{"compound": "bare NiSi(010), in the setting Pnma, whose b is the shortest axis", "system": "surface Ni atom (bonded to 5 Si, and to Ga of the adsorbate; 0.1 Å below the adsorbate-free surface's top heavy atom) beside intact adsorbed GaEt3, coverage 0.89 per nm²", "method": "PBEsol ΔSCF on r²SCAN+rVV10 geometries", "remark": "its lab check passed, but had no case like this; the thin slab distorts; the surface is metastable, as it has a lower form; partly dissociated, with a bond stretched by over 18%; at best metastable, as a reacted form is lower", "Ni 2p3/2 binding energy shift relative to the substrate peak [eV]": -0.55}